First-principles data

Within DFT-HSE06, the (110) facet of VPdAu (space group I4mm, #107) (5.8 Å thin film) is found to have a vacuum work function of 4.68 eV.
Within DFT-r2SCAN, a neutral Nb_{Al} center (next to 8 Al, 1 Nb, 1 Ti and 2 W) in TiNb2WAl12 (space group Cmm2, #35) (48-site supercell) is found to have a mean density of states in a window of roughly ±0.4 eV centred on E_F of 0.247 states/eV per atom.